Cs2NaLiTeSe (I212121) by HSE06 (remark: doubtful: it includes the strain energy of another functional's geometry) => energy of mixing from Cs2NaLiTe2 and Cs2NaLiSe2 in the P-4m2 structure 10.24 meV/atom